## LaPtGe₂ [Cmcm, #63]
DFT-r2SCAN results
maximum distance from Ge to its first-shell neighbors: 2.542 Å